Calculated properties

When ordered Si0.75Ge0.25S (Cm) is calculated with r2SCAN+D3(BJ)-ATM (remark: doubtful: it includes the strain energy of another functional's geometry), the mixing enthalpy with respect to Cmc21 SiS and Cmc21 GeS is 0.514 meV per atom.